one CH₄ molecule on free-standing nanoporous graphene (one C6 ring removed, 6 pore-edge C atoms replaced by N) by rev-vdW-DF2 on r2SCAN+rVV10 geometries (remark: r2SCAN+rVV10 missed its lab check on the few such cases measured; the molecule can also react with the sheet) → Ead at the equilibrium physisorption distance (negative means bound) -0.175 eV
AlMe2Cl adsorbed on fluorinated bixbyite In2O3(111), with 10.1 F per nm², not dissociated, surface concentration 0.56E14 cm-2 by HSE06-D3//r2SCAN+rVV10 (remark: not checked against measurements; one of several forms of this termination; a bond of the surface opens) → Ead with ½ E([AlMe2Cl]2) as the gas-phase reference -1.81 eV
AlCl3 adsorbed on 4H-SiC(0001), with one OH on each top Si atom, coverage 1.02 per nm², intact by r2SCAN+rVV10 (remark: not checked against measurements; an idealized termination) → adsorption energy relative to ½ Al₂Cl₆ -1.05 eV
AlMe3 adsorbed on AlN(0001), with NH2 on three in four of the top Al atoms and NH3 on the rest, not dissociated, surface concentration 1.00E14 cm-2 by ωB97M-V//r2SCAN+rVV10 (remark: not checked against measurements; the slab has an unscreened polarization field) → E_ads (vs. ½ Al2Me6) -0.69 eV
clean Si(001)-(2×1) with its surface layer replaced by Ge, reaction As4(g) → As4* (adsorption of a growth species), 2.36 nm² supercell by r2SCAN+rVV10 (remark: not checked against measurements) → energy of adsorption (negative when energetically favourable) -1.36 eV
AlCl₃ on hydroxyl-covered monoclinic HfO₂ (1̄11) with μ1-OH, bridging OH and H₂O densities of 2.3, 2.3 and 2.3 nm⁻², respectively, not dissociated, surface concentration 0.76E14 cm-2 by rev-vdW-DF2//r2SCAN+rVV10 (remark: not checked against measurements; a bond of the surface opens) → adsorption energy relative to ½ Al₂Cl₆ -1.93 eV
AlCl3 adsorbed on hydroxylated α-Al2O3(0001), with 5.1 terminal OH and 5.1 bridging OH per nm², coverage 0.73 per nm², intact by ωB97M-V//r2SCAN+rVV10 (remark: not checked against measurements; a bond of the surface opens) → adsorption energy relative to ½ Al₂Cl₆ -1.95 eV
H/GaP(001)-(2×2), reaction GaCl(g) → GaCl* (adsorption of a growth species), one H on each dimer, 1.18 nm² cell by HSE06-D3(BJ)//r2SCAN+rVV10 (remark: not checked against measurements) → adsorption energy (negative if bound) -0.92 eV
AlMe3 adsorbed on bare tetragonal SrTiO3(001), SrO-ended, not dissociated, surface concentration 0.83E14 cm-2 by RPBE-D3//r2SCAN+rVV10 (remark: not checked against measurements; the real surface's reconstruction is left out) → E_ads (vs. ½ Al2Me6) -2.51 eV
AlMe3 adsorbed on GaN(0001), with three F for every four top Ga atoms, not dissociated, surface concentration 0.95E14 cm-2 by HSE06-D3//r2SCAN+rVV10 (remark: not checked against measurements; the slab has an unscreened polarization field; at best metastable, as a reacted form is lower in r2SCAN+rVV10; a bond of the surface opens) → E_ads (vs. ½ Al2Me6) -3.14 eV
AlCl₃ on hydroxylated monoclinic ZrO₂(001) with 7.5 bridging OH per nm², not dissociated, surface concentration 0.93E14 cm-2 by ωB97M-V//r2SCAN+rVV10 (remark: not checked against measurements) → adsorption energy relative to ½ Al₂Cl₆ -2.24 eV
one Ne atom on free-standing graphene with a six-atom hole (one ring) whose 6 rim atoms are replaced by O by rev-vdW-DF2 on r2SCAN+rVV10 geometries (remark: r2SCAN+rVV10 missed its lab check on the few such cases measured) → Ead at the equilibrium physisorption distance (negative means bound) -0.048 eV
single Kr atom on freestanding graphene with one O-substituted nanopore (six-carbon ring removed, all 6 rim C atoms replaced) by rev-vdW-DF2 on r2SCAN+rVV10 geometries (remark: r2SCAN+rVV10 missed its lab check on the few such cases measured) → Ead at the equilibrium physisorption distance (negative means bound) -0.140 eV
AlCl₃ adsorbate on Si(111) with a complete Si–Cl termination layer, not dissociated, surface concentration 0.87E14 cm-2 by ωB97M-V//r2SCAN+rVV10 (remark: not checked against measurements) → adsorption energy relative to ½ Al₂Cl₆ 0.28 eV
AlMe2Cl adsorbed on bare β-Ga2O3(010), not dissociated, surface concentration 0.73E14 cm-2 by rev-vdW-DF2//r2SCAN+rVV10 (remark: not checked against measurements; the surface is metastable, as it has a lower form; at best metastable, as a reacted form is lower in r2SCAN+rVV10) → Ead with ½ E([AlMe2Cl]2) as the gas-phase reference -1.98 eV
AlMe3 adsorbed on fluorinated MgO(111), with 13.1 bridging F per nm², not dissociated, surface concentration 1.09E14 cm-2 by r2SCAN+rVV10 (remark: not checked against measurements) → E_ads (vs. ½ Al2Me6) 0.10 eV
atomic O on the Si-terminated C54-TiSi2(111) surface, axes a < b < c, 1.5 O atoms/nm², most stable site by rev-vdW-DF2 (remark: this method missed its lab check on pure metals; the clean surface is partly reconstructed) → reaction energy for H₂O(g) → O(ads) + H₂(g) (negative if exothermic) -1.16 eV
atomic Cl on the Al/Rh-terminated RhAl(110) surface, 1.3 Cl atoms/nm², most stable site by RPBE on rescaled rev-vdW-DF2 geometries (remark: the same calculation in rev-vdW-DF2 missed its lab check on pure metals) → adsorption energy (Cl taken from gaseous HCl minus ½ H2, negative if exothermic) -0.79 eV
atomic argon (one atom) on a freestanding monolayer h-BN nanosheet with a single N-site vacancy, the relaxed defect's two sides differ, and one is called the upper by rev-vdW-DF2 on r2SCAN+rVV10 geometries (remark: r2SCAN+rVV10 missed its lab check on the few such cases measured) → adsorption energy (in its physisorption well on the upper side, negative if bound) -0.100 eV
clean Si(001)-(2×1) with its surface layer replaced by As, reaction As4(g) → As4* (adsorption of a growth species), 2.36 nm² supercell by HSE06-D3(BJ)//r2SCAN+rVV10 (remark: not checked against measurements) → energy of adsorption (negative when energetically favourable) -0.91 eV
BH3 adsorbed on bare Co(0001), coverage 1.19 per nm², intact by RPBE (remark: the same calculation in r2SCAN+rVV10 missed its lab check) → adsorption energy relative to ½ B₂H₆ -0.77 eV
AlCl₃ adsorbed on the bare (111) facet of Al, not dissociated, surface concentration 0.91E14 cm-2 by rev-vdW-DF2 (remark: the same calculation in r2SCAN+rVV10 missed its lab check) → adsorption energy relative to ½ Al₂Cl₆ -0.67 eV
atomic O on the Cu(111) surface, 2.0 O atoms/nm², most stable site by BEEF-vdW on rescaled rev-vdW-DF2 geometries (remark: the same calculation in rev-vdW-DF2 missed its lab check on pure metals) → reaction energy for H₂O(g) → O(ads) + H₂(g) (negative if exothermic) 0.79 eV
AlMe2Cl adsorbed on fluorinated bixbyite Y2O3(111), with 3.1 bridging F per nm², coverage 0.52 per nm², intact by RPBE-D3//r2SCAN+rVV10 (remark: not checked against measurements) → Ead with ½ E([AlMe2Cl]2) as the gas-phase reference -1.93 eV